DFT results

orthorhombic WPt₂Ge₃ (110) in Pmc2₁, slab thickness = 10.1 Å / DFT-LDA (remark: doubtful: it includes the strain energy of another functional's geometry) / surface energy: 1.87 J/m2
tetragonal ordered Hf₀.₈Zr₀.₂C (110) in I4/m, slab thickness = 20.7 Å / r²SCAN / surface energy: 2.82 J/m2
tetragonal TaNb₂W₃ (110) in P4/mmm, slab thickness = 6.8 Å / PET-OMat-S (machine-learned potential) / surface energy: 2.76 J/m2
trigonal Ru₃CuAl₂ (112̄0) in P3̄m1, slab thickness = 8.4 Å / SevenNet-0 (machine-learned potential) / surface energy: 1.83 J/m2
hexagonal Sc₆IrAs₂ (101̄0) in P6̄2m, slab thickness = 19.0 Å / GGA-PBEsol / surface energy: 1.06 J/m2
Fe2Co2PtNi in P-3m1, (10-10) surface, 10.5 Å film / EAM (force field) / surface energy: 2.29 J/m2
monoclinic TiTa₂W₈ (100) in C2/m, slab thickness = 15.6 Å / EAM (force field) / surface energy: 2.72 J/m2
cubic Mg₆Si₂N (111) in Fm3̄m, slab thickness = 9.8 Å / HSE (remark: doubtful: it includes the strain energy of another functional's geometry) / surface energy: 0.75 J/m2
tetragonal MoIr (110) in P4/mmm, slab thickness = 9.7 Å / GGA-PBEsol / surface energy: 3.56 J/m2
orthorhombic Pd₅CuGa₆ (010) in Cmmm, slab thickness = 6.5 Å / HSE (remark: doubtful: it includes the strain energy of another functional's geometry) / surface energy: 0.89 J/m2
TaCo2NiSi5 in P3m1, (11-20) surface, 5.7 Å film / HSE (remark: doubtful: it includes the strain energy of another functional's geometry) / surface energy: 2.12 J/m2
rhombohedral SrNiAl₂ (112̄0) in R3̄m, slab thickness = 10.4 Å / HSE (remark: doubtful: it includes the strain energy of another functional's geometry) / surface energy: 1.09 J/m2
tetragonal Hf₂Rh₂Au (100) in P4/mbm, slab thickness = 11.0 Å / GGA-PBEsol / surface energy: 1.96 J/m2
orthorhombic YPd₆Zn₅ (010) in Cmmm, slab thickness = 12.3 Å / HSE (remark: doubtful: it includes the strain energy of another functional's geometry) / surface energy: 1.35 J/m2
Ni4Cu4Zn in I4/mmm, (001) surface, 3.6 Å film / vdW-DF3-opt1 (remark: doubtful: it includes the strain energy of another functional's geometry) / surface energy: 2.19 J/m2
cubic Tl₂ReCl₆ (111) in Fm3̄m, slab thickness = 22.5 Å / BLYP (remark: not the ground state; doubtful: it includes the strain energy of another functional's geometry) / surface energy: 0.05 J/m2